Simulation summary

## gas-phase reaction CrO2 → CrO + O
ωB97M-V//PBE0-D3(BJ) results
remark: not checked against measurements; unsure, as CCSD(T) disagrees
bond dissociation enthalpy, ΔH_298: 491.7 kJ mol⁻¹
ΔG_r at 298 K and 1 bar: 453 kJ mol⁻¹
ΔG_r at 500 K and 1 bar: 426 kJ mol⁻¹
ΔG_r at 700 K and 1 bar: 399 kJ mol⁻¹

## reaction HCl* → Cl* + H* on Si-terminated C54-TiSi2(111) precovered with 7.3 Cl per nm², 1.36 nm² surface supercell
r2SCAN+rVV10//rev-vdW-DF2 results
remark: the same calculation in rev-vdW-DF2 missed its lab check on clean surfaces' barriers; the surface itself rearranges; the layer rearranges into a lower form than its reference; the layer has a lower arrangement that the search missed; counts from the reactant's rearranged layer; the top may be too high, as its layer is in a higher form than the reactant's; may include a further rebuilding of the surface
activation energy from the adsorbed reactant: 0.18 eV

## Ni_Se in free-standing monolayer 2H-WSe2
HSE results
remark: such sites, shapes and spins missed their lab check
total spin moment, charge state +1: 1 μ_B
nearest-neighbour Ni–W distance in charge state +1: 2.61 angstrom
q_Bader(Ni), charge state +1: 0.14 e
total spin moment, charge state 0: 0.0 μ_B
nearest-neighbour Ni–W distance in charge state 0: 2.50 angstrom
q_Bader(Ni), charge state 0: -0.07 e

## non-crystalline In–Ga–Zn oxide with [In]:[Ga]:[Zn] = 1:3:6, In atom (with a share of the trapped electrons; neighbours O at 2.05, 2.15, 2.21 and 2.24 Å; nearest metal Ga at 2.60 Å; 4.67 Å from the defect) at an O vacancy holding one H (charge -1; as H on metal; the missing O was bonded to 2 In, 1 Ga and 1 Zn; nearest metals In at 2.0 Å, Zn at 2.0 Å, Ga at 2.5 Å, In at 2.6 Å and Zn at 3.1 Å)
r²SCAN results
remark: not checked against measurements; a learned potential made the glass; the structure isn't a minimum in HSE06; metals trap two of the electrons, and in HSE06 such forms are almost never as stable as charge +1; includes a lasting rearrangement of the glass; without the cell's charged background, about 0.2 eV higher per unit of positive charge; with the core hole its sign may differ
In 1s binding energy shift in the initial-state approximation, relative to the In mean in the pristine film: -0.06 eV
change in the atom's initial-state In 1s binding energy on introducing the defect: -0.03 eV